{"formula": "amorphous Al₂O₃ with 7.2 OH groups/nm²", "case": "surface Al atom (bonded to 5 O, and to N of the adsorbate; 1.9 Å below the adsorbate-free surface's top heavy atom) beside intact adsorbed EtNH2, adsorbate coverage of 0.90 per nm²", "xc": "r²SCAN on r²SCAN+rVV10 geometries", "remark": "one small patch, and a learned potential made the glass; the surface is metastable, as it has a lower form", "net Bader charge of the aluminum atom in the ground state [e]": 2.51, "final-state Bader charge of Al, including the core-hole charge [e]": 2.94}
{"formula": "H at an interstitial site in amorphous In-Sn oxide (In:Sn = 5:1 at. ratio)", "xc": "DD-PBE0", "remark": "a learned potential made the glass; not checked against measurements; in r2SCAN it would probably ionise first at most sites; a larger cell would probably lower r2SCAN's barrier at some sites", "standard deviation among sites of the lowest barrier to a single H jump between cations, q = -1 [eV]": 0.47}